Calculated properties

ωB97M-V//ωB97X-D3(BJ) gives the gas-phase dissociative ionization e⁻ + SiFClBrI → SiFClBr⁺ + I + 2 e⁻ (remark: not checked against measurements) a thermodynamic threshold energy at 0 K of 11.07 eV.

CCSD(T)//ωB97X-D3(BJ) predicts that neutral loss of O2CH on electron ionization of gaseous Sr(O2CH)2 (products: Sr(O2CH)⁺ + O2CH + 2 e⁻) (remark: not checked against measurements) has a thermodynamic threshold energy at 0 K of 10.89 eV.

r2SCAN-D4//ωB97X-D3(BJ) predicts that the gas-phase dissociative electron attachment e⁻ + SnCl3(OPh) → SnCl2(OPh)⁻ + Cl (remark: not checked against measurements) has a thermodynamic threshold energy at 0 K of -0.53 eV.

PBE0-D3(BJ)//ωB97X-D3(BJ) predicts that the gas-phase dissociative ionization e⁻ + ZnMe(dmae) → ZnMe⁺ + dmae + 2 e⁻ (dmae: 2-dimethylaminoethoxo) (remark: not checked against measurements) has a thermodynamic threshold energy at 0 K of 11.23 eV.

B2GP-PLYP-D3(BJ)//ωB97X-D3(BJ) predicts that the gas-phase dissociative ionization e⁻ + InCl(NMe2)2 → In(NMe2)2⁺ + Cl + 2 e⁻ (remark: not checked against measurements; a ground state's spin is unsure) has a thermodynamic threshold energy at 0 K of 10.31 eV.

r2SCAN-D4//ωB97X-D3(BJ) gives the gas-phase dissociative ionization e⁻ + SbPhCl2 → SbCl2⁺ + Ph + 2 e⁻ (remark: not checked against measurements) a thermodynamic threshold energy at 0 K of 11.01 eV.

r2SCAN-D4//ωB97X-D3(BJ) predicts that the gas-phase dissociative ionization e⁻ + Hf(NMe2)2(OH)2 → Hf(NMe2)(OH)2 + NMe2⁺ + 2 e⁻ (remark: not checked against measurements; a ground state's spin is unsure; the ion is taken intact, though it has a lower isomer) has a thermodynamic threshold energy at 0 K of 12.30 eV.

r2SCAN-D4//ωB97X-D3(BJ) gives the gas-phase dissociative ionization e⁻ + SeCl(NHMe) → Se(NHMe)⁺ + Cl + 2 e⁻ (remark: not checked against measurements) a thermodynamic threshold energy at 0 K of 10.73 eV.

B2GP-PLYP-D3(BJ)//ωB97X-D3(BJ) predicts that the gas-phase dissociative ionization e⁻ + TaCl(OEt) → TaCl + OEt⁺ (rearranged) + 2 e⁻ (remark: not checked against measurements; a ground state's spin is unsure; spin-contaminated) has a thermodynamic threshold energy at 0 K of 11.89 eV.

B2GP-PLYP-D3(BJ)//ωB97X-D3(BJ) predicts that the gas-phase ion-pair formation e⁻ + Mo(SiMe3)F5 → Mo(SiMe3)F4⁺ (rearranged) + F⁻ + e⁻ (remark: not checked against measurements; the neutral has a lower form) has a thermodynamic threshold energy at 0 K of 7.10 eV.

r2SCAN-D4//ωB97X-D3(BJ) gives the capture of a free electron by vapor-phase RuCl(CO)4 with dissociation to RuCl(CO)3⁻ + CO (remark: not checked against measurements) a thermodynamic threshold energy at 0 K of -1.70 eV.

B2GP-PLYP-D3(BJ)//ωB97X-D3(BJ) predicts that dissociative electron attachment to gas-phase TeO2(OH) forming OH⁻ and TeO2 (remark: not checked against measurements) has a thermodynamic threshold energy at 0 K of -0.46 eV.

PBE0-D3(BJ)//ωB97X-D3(BJ) predicts that the gas-phase dissociative electron attachment e⁻ + COBr2 → COBr⁻ (as loosely held pieces) + Br (remark: not checked against measurements) has a thermodynamic threshold energy at 0 K of -0.70 eV.

r2SCAN-D4//ωB97X-D3(BJ) gives the gas-phase dissociative electron attachment e⁻ + SiMe2(NEtMe) → SiMe2⁻ + NEtMe (remark: not checked against measurements) a thermodynamic threshold energy at 0 K of 2.29 eV.

CCSD(T)//ωB97X-D3(BJ) predicts that the gas-phase dissociative electron attachment e⁻ + SiH3CH2SiH2Me → SiH3CHSiH2CH3 + H⁻ (parent molecule: 1,3-disilabutane) (remark: not checked against measurements) has a thermodynamic threshold energy at 0 K of 3.47 eV.

r2SCAN-D4//ωB97X-D3(BJ) gives the gas-phase dissociative electron attachment e⁻ + AlMe(AsH3) → Al(AsH3) + CH3⁻ (remark: not checked against measurements) a thermodynamic threshold energy at 0 K of 2.71 eV.

r2SCAN-D4//ωB97X-D3(BJ) predicts that the gas-phase dissociative ionization e⁻ + SiH2(vinyl) → SiH2 + C2H3⁺ + 2 e⁻ (remark: not checked against measurements) has a thermodynamic threshold energy at 0 K of 12.13 eV.

CCSD(T)//ωB97X-D3(BJ) predicts that the gas-phase dissociative electron attachment e⁻ + MgCpH → MgH⁻ + Cp (remark: not checked against measurements) has a thermodynamic threshold energy at 0 K of 2.88 eV.

CCSD(T)//ωB97X-D3(BJ) predicts that the gas-phase dissociative electron attachment e⁻ + BMeCl2 → BMeCl⁻ + Cl (remark: not checked against measurements) has a thermodynamic threshold energy at 0 K of 4.48 eV.

CCSD(T)//ωB97X-D3(BJ) gives the capture of a free electron by vapor-phase WF(OH) with dissociation to WF⁻ + OH (remark: not checked against measurements; a ground state's spin is unsure) a thermodynamic threshold energy at 0 K of 4.08 eV.

ωB97M-V//ωB97X-D3(BJ) gives the gas-phase dissociative ionization e⁻ + VO2(OH) → VO(OH)⁺ + O + 2 e⁻ (remark: not checked against measurements; unsure, as CCSD(T) disagrees) a thermodynamic threshold energy at 0 K of 13.42 eV.

r2SCAN-D4//ωB97X-D3(BJ) gives the process RuI(g) + e⁻ → Ru(g) + I⁺(g) + 2e⁻ (remark: not checked against measurements; includes a large, rough spin-orbit shift; an atom's spin-orbit lowering may be too small) a thermodynamic threshold energy at 0 K of 13.04 eV.

r2SCAN-D4//ωB97X-D3(BJ) gives the gas-phase dissociative electron attachment e⁻ + ZnEt(NiPr2) → Zn(NiPr2) + C2H5⁻ (remark: not checked against measurements) a thermodynamic threshold energy at 0 K of 3.21 eV.

CCSD(T)//ωB97X-D3(BJ) gives the gas-phase electron-impact dissociative ionization Te(SiH3)Cl + e⁻ → Cl⁺ + Te(SiH3) + 2e⁻ (remark: not checked against measurements) a thermodynamic threshold energy at 0 K of 15.37 eV.